| compound | symmetry | functional | remark | result |
|---|---|---|---|---|
| hexagonal ZnPdLa | P6̄2m, #189 | r2SCAN | metallic, and in good metals electrons carry most of the heat | K/G 3.06; longitudinal acoustic velocity 3.78 km s⁻¹; transverse speed of sound 1.80 km s⁻¹; mean sound velocity vm 2.03 km s⁻¹; Debye temperature TD 216 K; minimum lattice thermal conductivity κ_min 0.53 W/(m·K) |
| monoclinic Bi₂Ba₆IBr₃ | C2/m, #12 | r2SCAN+rVV10 | - | N(EF) including spin-orbit coupling 0.40 per eV per atom |
| monoclinic InAuRuLa₂ | P2₁/m, #11 | r2SCAN | - | absorptive part of the interband relative permittivity at 0.5 eV 60; absorptive part of the interband relative permittivity at 0.75 eV 46; absorptive part of the interband relative permittivity at 1 eV 37; absorptive part of the interband relative permittivity at 1.25 eV 30; absorptive part of the interband relative permittivity at 1.5 eV 30; absorptive part of the interband relative permittivity at 2 eV 22 |
| trigonal MoKTeO₆ | P3̄1c, #163 | r2SCAN | - | largest sphere-integrated spin magnetic moment 0.43 Bohr magnetons |
| triclinic CrS₂O₈ | P1, #1 | r2SCAN+U | - | elastic stiffness constant C45 -0.6 GPa; elastic stiffness constant C46 0.6 GPa; elastic stiffness constant C56 1.7 GPa |
| rhombohedral MnZnN | R3m, #160 | r2SCAN | - | Mn NQCC (absolute value) 24.7 MHz; max. NQR freq. (Mn) 7.25 MHz; zz component of the N electric-field-gradient tensor in its principal axis system -0.70 ×10²¹ V/m²; ηQ(N) 0.28; N NQCC (absolute value) 0.348 MHz; max. NQR freq. (N) 0.285 MHz |
| tetragonal UBaRbO₄ | I4mm, #107 | HSE06 | - | calculated electronic band gap 3.65 eV |
| rhombohedral CuRu₂Y₄ | R3̄m, #166 | r2SCAN | - | zz component of the Ru electric-field-gradient tensor in its principal axis system -0.07 ×10²¹ V/m²; ηQ(Ru) 0.00; Ru NQCC (absolute value) 0.785 MHz; max. NQR freq. (Ru) 0.235 MHz; zz component of the Cu electric-field-gradient tensor in its principal axis system 0.26 ×10²¹ V/m²; ηQ(Cu) 0.00 |
| tetragonal Al₂PtIrFe₂Mn₂ | P4̄m2, #115 | r2SCAN | - | Ir magnetic moment -0.03 Bohr magnetons; Pt magnetic moment 0.05 Bohr magnetons |
| monoclinic KFe₄HC₁₃O₁₃ | Cc, #9 | r2SCAN+rVV10 | - | avg. Bader charge (K) 0.93 e; avg. Bader charge (Fe) 0.78 e; avg. Bader charge (H) -0.24 e; avg. Bader charge (C) 0.92 e; avg. Bader charge (O) -1.21 e |
| monoclinic LaSrC₄ | C2/m, #12 | r2SCAN | - | zz component of the Sr electric-field-gradient tensor in its principal axis system -8.03 ×10²¹ V/m²; ηQ(Sr) 0.13; Sr NQCC (absolute value) 59.3 MHz; max. NQR freq. (Sr) 9.86 MHz; zz component of the La electric-field-gradient tensor in its principal axis system -13.5 ×10²¹ V/m²; ηQ(La) 0.18 |
| tetragonal RhPd₂O₆ | P4₂/mnm, #136 | HSE06 | - | calculated electronic band gap 0.33 eV |
| Zn3InGaO6 | Cm | r2SCAN | - | electron effective mass at 2° from the normal to the ab plane 0.24 m_e; me* perpendicular to that axis 0.23 m_e |
| cubic IrCoZrMg | F4̄3m, #216 | r2SCAN | - | K0 146 GPa |
| monoclinic Rh₃Ni₂O₈ | C2/m, #12 | r2SCAN+U | - | zz component of the Ni electric-field-gradient tensor in its principal axis system 3.70 ×10²¹ V/m²; ηQ(Ni) 0.05; Ni NQCC (absolute value) 14.5 MHz; max. NQR freq. (Ni) 7.25 MHz |
| tetragonal SnCdLu | I4/mmm, #139 | r2SCAN | - | ΔHf -0.47 eV per atom |
| tetragonal Ga₂S₃ | I4₁md, #109 | r2SCAN+rVV10 | - | K/G 1.60; longitudinal acoustic velocity 4.42 km s⁻¹; transverse speed of sound 2.58 km s⁻¹; mean sound velocity vm 2.86 km s⁻¹; Debye temperature TD 296 K; minimum lattice thermal conductivity κ_min 0.64 W/(m·K) |
| monoclinic FeSc₃Si₃ | C2/m, #12 | r2SCAN | - | volume per atom 16.9 Å³/atom |
| tetragonal Mo₂MgSi₂ | P4/mbm, #127 | r2SCAN | - | volume per atom 14.5 Å³/atom |
| Sr2IrGa2 | C2/m | r2SCAN | - | ΔHf -0.54 eV per atom |
| monoclinic SnCs₂As₂Se₉ | P2₁, #4 | r2SCAN+rVV10 shifted to the HSE06 gap | - | calculated E_onset − Eg 0.32 eV; threshold energy for direct absorption of 10 per micrometer 2.60 eV; α at 589 nm (direct transitions only) 4.7 per μm; maximum theoretical PV efficiency for a 0.5-micrometer-thick absorber (direct absorption only) 22.4 % |
| orthorhombic Zn₆Ag₆Mg | Immm, #71 | r2SCAN | - | calculated electronic band gap 0.00 eV |
| hexagonal In₃AuPd₂Y₃ | P6̄2m, #189 | r2SCAN | - | avg. Bader charge (Y) 1.69 e; avg. Bader charge (Pd) -1.54 e; avg. Bader charge (Au) -1.37 e; avg. Bader charge (In) -0.21 e |
| cubic AlTlCs₂H₆ | Fm3̄m, #225 | r2SCAN shifted to the HSE06 gap with spin–orbit coupling | - | α at 589 nm (direct transitions only) 1.7 per μm; maximum theoretical PV efficiency for a 0.5-micrometer-thick absorber (direct absorption only) 15.4 % |